DFT results

α-TeO2 [P41212], neutral O vacancy, 24-atom cell by PBEsol → average outward movement of the atoms coordinating the defect site -0.131 angstrom, max. displacement of host atoms 0.256 angstrom
Pb4Hf3ZrO12 [I4mm] by PBE (remark: doubtful: it includes the strain energy of another functional's geometry) → formation energy referenced to the P4mm phases of PbHfO₃ and PbZrO₃ 1.060 meV/atom
SiGe₅N₈ [Pm], Ga_{Ge} center (site 5 of 5), substituted fraction x = 1/10 by PBEsol (remark: doubtful) → calculated largest E_g near the Fermi energy 2.391 eV
Si [I4₁/amd], +1% biaxial strain in the (001) plane by optB88-vdW → calculated largest E_g near the Fermi energy 0.575 eV, calculated HOMO-LUMO energy gap ΔE_HL 0.575 eV; vs experiment: unstrained Si (crystalline, Fd-3m): band gap 1.1 eV
WSeTe [P63mc] by PBE+D3(BJ) → mean atomic volume 22 Å3/atom
LuAlO₃(11-20) [R3c], slab thickness = 5.2 Å by PBE → specific surface energy 1.2 J m-2
body-centered cubic W by vdW-DF-cx → density of states within about 0.4 eV of the Fermi energy 0.482 states/eV per atom
SnSiGe₂ [Pm], neutral Va_{Sn} center (site 1 of 3), 24-atom supercell, referenced to the pure elements by PBEsol (remark: doubtful: it includes the strain energy of another functional's geometry) → energy of formation 1.7 eV
NbMoCN [R3m], O_{N} center, 14.3% O doping by PBE → lattice parameter a 3.133 angstrom, unit cell dimension c 15.41 angstrom, mean distance between the dopant and its 6 nearest neighbours 2.402 angstrom, relative change in mean atomic volume 0.455 %
Sr₂TiSnO₆(100) [I4/m], slab thickness = 8.5 Å by PBE → specific surface energy 1.0 J m-2
NbWO4 [P21/c] by PBEsol → density of states within about 0.4 eV of the Fermi energy 0.932 states/eV per atom
NaBiSn₂O₆ [R3], Sb_{Sn} center (site 2 of 2), substituted fraction x = 1/6 by PET-OMat-S (machine-learned potential) → substitution energy E_sub 1.2 eV
W₂CoNi(110) [Pmmm], slab thickness = 10.9 Å by revPBE → electron work function 5.0 eV
Zn₂STe [P3m1] by PBEsol+D3(BJ) → calculated band gap 0.3 eV; vs experiment: ZnS0.5Te0.5 (alloy): band gap 2.36 eV
SrCuP(11-20) [P6₃/mmc], slab thickness = 8.3 Å by PBE → mean distance to the closest neighbouring atom 2.523 angstrom, z_max − z_min of the slab's atomic positions 6.263 angstrom, separation of the closest pair of atoms 2.248 angstrom
Hf4NbN5 [R-3m] by PET-OMAD-S (machine-learned potential) → formation energy per atom -1.8 eV atom⁻¹
TiAl₂, (010) slab, about 12 Å thick, with cobalt in place of the outermost aluminum by PBEsol → electron work function 3.9 eV
Ge₃Si₃N₈ [R3], B_{Si} center, substituted fraction x = 1/6 by LDA (remark: doubtful) → net spin magnetization integrated over the cell 0.000 μB, maximum local spin moment 0.000 μB
LiAg2 [P-3m1], (0001) surface, 13.6 Å film by PBE → density of states within about 0.2 eV of the Fermi energy 0.299 states/eV per atom
TlInP2S7 [C2] by PBE → lattice parameter a 8.916 angstrom, cell length b 10.17 angstrom, unit cell dimension c 6.858 angstrom
PtCuAl₄ [I422] by PBE → mean atomic volume 16 Å3/atom
Ni3S2 [R32], (10-11) surface, 8.1 Å film by PBE → electron work function 4.6 eV
W₃Ge₂Si₄ [C2/m] by PBEsol → lattice parameter a 12.13 angstrom, cell length b 4.579 angstrom, unit cell dimension c 4.579 angstrom, ∠(a, c) of the conventional cell 100.9 deg
CaLa₃Sn₂ [P-3m1] by PBEsol (remark: doubtful: it includes the strain energy of another functional's geometry) → formation energy referenced to the P63/mmc phases of La₂Sn and Ca₂Sn 24.47 meV/atom
sanmartinite (ZnWO₄), (001) slab, slab thickness = 10.0 Å by HSE06@PBE → calculated band gap 5.1 eV
Heusler LiIrGa₂, Sn_{Ga} center, substituted fraction x = 1/16 by LDA → density of states within about 0.4 eV of the Fermi energy 0.389 states/eV per atom
Al₄Se₃S [P3m1], Sn_{Al} center (site 3 of 4), substituted fraction x = 1/16 by PBE+D3 (remark: doubtful: it includes the strain energy of another functional's geometry) → substitution energy E_sub 1.6 eV
AlSb(110) [Cmcm], slab thickness = 8.4 Å by PBEsol → electron work function 4.9 eV; vs experiment: AlSb (F-43m): work function 4.86 eV (single crystal, (110) face, 300 K)
marcasite-type NiSb₂(010), slab thickness = 15.9 Å by r2SCAN → density of states within about 0.2 eV of the Fermi energy 0.460 states/eV per atom
demicheleite-(I) (BiSI) [Pnma], neutral I_{Bi} center, 24-atom supercell, referenced to the pure elements by r²SCAN+D3(BJ) → energy of formation 2.9 eV
In2AlPAs2 [Cm], (010) surface, 8.4 Å film by rSCAN → electron affinity χ 3.9 eV
sudburyite (PdSb) [P6₃/mmc] by PBEsol → density of states within about 0.2 eV of the Fermi energy 0.429 states/eV per atom, average electron speed at the Fermi level 8.230 10⁵ m/s